Computed values

| formula | space group | theory | remark | result | observed |
|---|---|---|---|---|---|
| LaB2N3 | P6_3/mcm | r²SCAN | without LO-TO splitting | highest optical phonon frequency at Γ 1164 cm⁻¹ | - |
| ferroelectric LiNbO3 | R3c | HSE06 | - | εs 35 | static permittivity 28 (single crystal, 298 K, component along modulating field) |
| lanthanum indium iodide (LaIn2I5) | P2_1/m | r²SCAN+rVV10 | - | cell volume per atom 39 Å3/atom | - |
| PtGeSe | R3 | r²SCAN+rVV10 | - | CBM effective mass 0.31 m_0 | - |